First-principles data

| Crystal | Symmetry | Method | Net magnetic moment [μB per atom] |
|---|---|---|---|
| NiBTe3 | R-3 | r2SCAN | 0.0 |